{"compound": "rock-salt NaF", "system": "(001) surface, 7.0 Å film", "method": "DFT-PBEsol", "E_vac − E_CBM [eV]": 1.01}
{"compound": "MgZn2Te3", "space_group": "P3m1", "system": "(11-20) surface, 8.7 Å film", "method": "SCAN", "E_vac − E_CBM [eV]": 3.25}
{"compound": "ordered InP0.25Sb0.75", "space_group": "P-4m2", "system": "neutral Sb antisite on the P site, 32-atom cell, from the pure elements", "method": "PET-OMAD-S (machine-learned potential)", "formation enthalpy [eV]": 0.05}
{"compound": "rock-salt HfN", "space_group": "Fm-3m", "method": "RPBE", "remark": "doubtful: it includes the strain energy of another functional's geometry", "formation energy from the elements [eV atom⁻¹]": -1.70, "observed": "formation enthalpy -88.2 kcal/mol (B1, 298 K)"}
{"compound": "Al2NP", "space_group": "P3m1", "system": "(11-20) surface, 5.2 Å film", "method": "hybrid DFT (HSE06)", "theoretical min. direct gap [eV]": 2.485}
{"compound": "TiGeSi", "space_group": "F222", "system": "(110) surface, 6.4 Å film", "method": "DFT (LDA)", "remark": "doubtful: it includes the strain energy of another functional's geometry", "γ_surf [J/m^2]": 1.81}
{"compound": "MoSSe", "space_group": "P-6m2", "system": "Bi dopant on a Mo site (next to 6 Se), 1 in 8", "method": "rev-vdW-DF2", "remark": "doubtful", "substitutional energy [eV]": 5.73}
{"compound": "CaMg2CdN2I2", "space_group": "Cmm2", "method": "DFT-PBEsol", "volume [Å3/atom]": 24.3}
{"compound": "TiTaC2", "space_group": "R-3m", "method": "DFT-PBEsol", "DOS within ~0.4 eV of E_F [states/eV per atom]": 0.297}
{"compound": "Bi-I", "system": "(11-20) surface, 6.9 Å film", "method": "DFT (LDA)", "E_vac − E_CBM [eV]": 4.28}
{"compound": "FeB-type TiSi", "system": "Ta dopant on a Ti site, 12.5% Ta", "method": "DFT-PBE", "a-axis lattice constant [Å]": 6.523, "b [Å]": 3.657, "length of lattice vector c [Å]": 5.014, "mean dopant–neighbour distance over the 7 closest atoms [Å]": 2.649, "lattice volume change on a per-atom basis [%]": 0.279}
{"compound": "TiVC2", "space_group": "P4/mmm", "system": "(110) surface, 6.3 Å film", "method": "DFT (r2SCAN)", "work function [eV]": 3.85}
{"compound": "Mg3STe2", "space_group": "P-3m1", "system": "(11-20) surface, 10.0 Å film", "method": "PET-OMat-S (machine-learned potential)", "γ_surf [J/m^2]": 0.49}
{"compound": "beta-cristobalite SiO2", "space_group": "I-42d", "system": "(110) surface, 7.1 Å film", "method": "MACE-MPA-0 (machine-learned potential)", "γ_surf [J/m^2]": 1.90, "observed": "SiO2 (amorphous): mean surface energy 0.259 J/m² (296 K, surface in air, HF solution calorimetry)"}
{"compound": "Pt2CoNiCu4Al8", "space_group": "Fmm2", "method": "MACE-MPA-0 (machine-learned potential)", "Hill shear modulus [GPa]": 35.65, "VRH-averaged elastic modulus E [GPa]": 99.03, "maximum zone-centre vibrational frequency of the computational cell [cm^-1]": 336.6, "alloy formation enthalpy from the Pmm2 parent compounds PtNiCu2Al4 and PtCoCu2Al4 [meV/atom]": 4.815, "Poisson's ratio (Voigt–Reuss–Hill average)": 0.389, "longitudinal sound velocity v_l (polycrystalline) [km/s]": 5.056}
{"compound": "CuTeBr", "space_group": "Fddd", "method": "PBE+D3(BJ)", "theoretical min. direct gap [eV]": 0.946, "observed": "CuTeBr (I41/amd): optical gap 1.4 eV (single crystal, 298 K, spectral reflectance)"}
{"compound": "MgZnSiGeO6", "space_group": "R3", "system": "Ga substituting for Mg, 1 in 4", "method": "DFT (r2SCAN)", "substitutional energy [eV]": 5.23}
{"compound": "Si2N2O", "space_group": "Cmc21", "system": "(110) surface, 4.7 Å film", "method": "PBE0", "ionisation energy [eV]": 8.06}
{"compound": "GaInO3", "space_group": "R3c", "method": "DFT-PBE", "D_calc [g cm⁻³]": 6.753, "average nearest-neighbor distance [Å]": 1.997, "a-axis lattice constant [Å]": 5.318, "length of lattice vector c [Å]": 14.01, "avg. distance from In to its 6 NNs [Å]": 2.200}
{"compound": "hcp Zn", "method": "DFT-PBE", "DOS within ~0.2 eV of E_F [states/eV per atom]": 0.195, "average Fermi velocity [10⁵ m/s]": 14.62}
{"compound": "Co", "space_group": "Fm-3m", "system": "(001) surface, 3.5 Å film", "method": "WC", "remark": "doubtful: it includes the strain energy of another functional's geometry", "γ_surf [J/m^2]": 2.80, "observed": "Co (Fm-3m): mean surface energy 2.282 J/m² (high temperature, near melting point)"}
{"compound": "ordered Hf0.25Ti0.75", "space_group": "Imm2", "system": "(100) surface, 9.0 Å film", "method": "DFT-PBE", "DOS within ~0.2 eV of E_F [states/eV per atom]": 1.074}
{"compound": "alpha-SnO", "space_group": "P4/nmm", "system": "Ga substituting for Sn, under -0.75% of biaxial strain in the (001) plane, 1 in 16", "method": "PBE+D3(BJ)", "DOS within ~0.4 eV of E_F [states/eV per atom]": 0.095}
{"compound": "Nb", "space_group": "Im-3m", "system": "(001) surface, 14.7 Å film", "method": "DFT-PBEsol", "average nearest-neighbor distance [Å]": 2.779, "slab thickness between the outermost nuclei [Å]": 12.77, "closest atom–atom distance [Å]": 2.728}